orthorhombic (Pca2_1) Hf0.5Zr0.5O2(001) ferroelectric capacitor with Mo(110) electrodes at zero bias, 8 cation planes thick, ordered alloy, bcc Mo strained to fit the film, abrupt single-domain model, polarization counted from cubic fluorite, with W in place of the metal of the electrode's first plane at its top interface, polarized toward the top interface, planes counted from the interface that the polarization points away from
functional: r2SCAN+rVV10
remark: not checked against measurements
density of states at the Fermi level in cation plane 7: 0.0087 per eV per cation
density of states at the Fermi level in cation plane 8: 0.20 per eV per cation